Calculated properties

| Crystal | Case | Functional | Remark | Isotropic component of the ¹⁷⁷Hf hyperfine tensor [MHz] | ¹⁷⁷Hf anisotropic hyperfine parameter b (A∥ = a + 2b) [MHz] |
|---|---|---|---|---|---|
| m-HfO2 | nearest-neighbor Si_Hf–Si_Hf pair, charge -1, spin 1/2, about C1 symmetry, nucleus: Hf with 7 O at 2.04 to 2.23 Å, 3.46 Å from the atom with the most spin | hybrid DFT (HSE06) | this charge is never the stable one; the isotropic part lacks core polarization | 11.6 | 0.85 |